Computed values

A He interstitial in cubic Mo in Im-3m (most stable site, He next to 4 Mo) was studied in r2SCAN (remark: rough, from a coarse k-mesh), where its relaxation volume equals 6.0 Å³. Within r2SCAN, a H interstitial in hexagonal TiB2 in P6/mmm (most stable site, H next to 1 B and 3 Ti) (remark: rough, from a coarse k-mesh) is found to have a relaxation volume of 2.0 Å³.